Calculated properties

- clean Mo(110) compared with amorphous SiO₂ with an OH density of 4.1 nm⁻², initial uptake of (2,4-dimethylpentadienyl)(ethylcyclopentadienyl)ruthenium with no inhibitor, precursor pressure of 10 Pa: transition-state theory on optB88-vdW//r2SCAN+rVV10 (no better than guessing on published processes) (remark: r2SCAN+rVV10 missed its lab check on sticking probabilities; first steps on ideal surfaces, not a film's selectivity; one patch of a glass that a learned potential made; the slab has a lower form; this approach missed its lab check on selectivity; uptake on Mo(110) may be too high; uptake on SiO2 is rough) log10 of the uptake rate ratio of Mo(110) to SiO₂ at 250 °C 4.3, log10 of the uptake rate ratio of Mo(110) to SiO₂ at 350 °C 3.4